Computed values

| compound | symmetry | measured | method | εs |
|---|---|---|---|---|
| orthorhombic strontium fluoride | - | SrF2 (fluorite, Fm-3m): static permittivity 6.3 (200 K) | HSE | 10.8 |
| monoclinic NbO2(ClO2) | Pc, no. 7 | - | r2SCAN+rVV10 | 19.5 |
| triclinic KNbMoO6 | P1, no. 1 | - | r²SCAN | 37.7 |
| γ-sodium fluoroberyllate | - | - | r2SCAN+rVV10 | 3.8 |
| monoclinic Cs2Y2(SeO5)(SeO4)2 | C2/c, no. 15 | - | r²SCAN | 7.6 |
| rhombohedral NaTaO2 | R3m, no. 160 | - | r²SCAN | 10.1 |
| monoclinic cadmium iodate | P21, no. 4 | - | GGA-PBEsol | 9.1 |
| tetragonal PbBiO2Cl | P4/mmm, no. 123 | - | r²SCAN | 29.3 |
| orthorhombic CsAuSe | Cmcm, no. 63 | - | r2SCAN+rVV10 | 7.2 |
| AcOBr | P4/nmm | - | r2SCAN+rVV10 | 12.5 |
| tetragonal Ba2HfS4 | I4/mmm, no. 139 | - | r2SCAN+rVV10 | 28.5 |
| MgAlBO4 | Pnma | - | HSE | 7.9 |